{"compound": "MgPt8", "space_group": "I4/mmm, No. 139", "method": "EAM (force field)", "lowest zone-center optical phonon frequency (negative if imaginary) [cm^-1]": 71.33}